Task: estimate the DFT (r2SCAN) result for the TiP2 (210) surface in Pnma.
Answer: γ_surf 1.10 J/m²

Q: What does r2SCAN+rVV10 give for LiGe3SbTe5 in R3m?
A: The modulus of rigidity (G) is 21 GPa and the Young modulus is 53 GPa.

Q: What does DFT (r2SCAN) give for Ni3Sc2Si4 in Cmce?
A: The formation energy per atom is -0.77 eV atom⁻¹.

Task: estimate the r2SCAN+rVV10 result for V3ScO9 in C2/c.
Answer: calculated Eg 2.98 eV

Task: estimate the hybrid DFT (HSE06) result for AuBi3O6 in P2/m.
Answer: calculated Eg 2.37 eV

Q: What does DFT (r2SCAN) give for the Ag2Lu (103) surface in I4/mmm?
A: The work function Φ is 3.84 eV.

Q: What does r2SCAN+rVV10 give for La4PS3 in I4/mmm?
A: The ρ is 5.49 g/cm3, the energy above the convex hull of competing phases is 1 meV atom⁻¹, the E_coh is 6.05 eV atom⁻¹ and the total density of states (TDOS) at EF is 0.46 per eV per atom.

Task: estimate the DFT (r2SCAN) result for a neutral Ba vacancy in BaPt2Al in Pmmn (Ba-rich).
Answer: formation energy 3.82 eV

Q: What does a learned potential (on structures that it relaxed and DFT didn't) give for Ti2GeO6 in P4_2/mnm (ion: Cu, by: interstitial, directions: 1)?
A: The Em (Cu_i, lowest-barrier path, MLIP) is 0.895 eV.

Q: What does r2SCAN+rVV10, against HSE06's band edges give for Cu on Ga's site in Ga7Te10 in R32?
A: The depth of the deepest CTL from the closest band edge is 0.66 eV.

Task: estimate the DFT (r2SCAN) result for the PdYGe (051) surface in Imm2.
Answer: γ_surf 1.40 J/m²

Q: What does DFT (r2SCAN) give for ordered Hf0.9375Zr0.0625O2 in P1?
A: The mean atomic volume is 11.6 Å³ per atom.

Q: What does DFT (r2SCAN) give for Ba3MgSi2O8 in C2/c?
A: The formation energy per atom is -3.22 eV atom⁻¹.

Task: estimate the DD-r2SCANH result for Al2Ca3P4 in C2/c.
Answer: minimum direct energy gap less the fundamental gap with the dielectric-dependent hybrid DD-r²SCANH 0.00 eV

Task: estimate the DFT (r2SCAN) result for the rock-salt GaN (100) surface in Fm-3m.
Answer: γ_surf 1.10 J/m²

Q: What does r2SCAN+rVV10 give for the InAg3I6 (201) surface in C2 (remark: perhaps lowered by a distortion)?
A: The γ_surf is 0.21 J/m².